Within RPBE, a ReCoAlSi(110) slab (F-43m, No. 216) (slab: large) is found to have an adsorption energy of H2O by RPBE of -0.32 eV. a Ni12Pd4B(111) slab (Im-3m, No. 229) (slab: large) was studied in RPBE, where its adsorption energy of H2O by RPBE equals -0.20 eV, its adsorption energy of NH3 by RPBE equals -0.96 eV and its adsorption energy of H2O less that of NH3 by RPBE equals 0.77 eV. a RhIrB2(001) slab (C2/m, No. 12) (slab: large) was studied in RPBE, where its adsorption energy of H2O by RPBE equals -0.30 eV, its adsorption energy of NH3 by RPBE equals -0.99 eV and its adsorption energy of H2O less that of NH3 by RPBE equals 0.70 eV. a WCoB(210) slab (Pnma, No. 62) (slab: large) was studied in RPBE, where its adsorption energy of H2O by RPBE equals -0.65 eV, its adsorption energy of NH3 by RPBE equals -1.08 eV and its adsorption energy of H2O less that of NH3 by RPBE equals 0.43 eV. Within RPBE, a La6CuW2O13Cl5(1-10) slab (P-1, No. 2) is found to have an adsorption energy of H2O by RPBE of -0.98 eV. a Ti20PtCu16P24Te8(0001) slab (P-3m1, No. 164) (slab: large) was studied in RPBE, where its adsorption energy of H2O by RPBE equals -0.15 eV, its adsorption energy of NH3 by RPBE equals -0.52 eV and its adsorption energy of H2O less that of NH3 by RPBE equals 0.38 eV.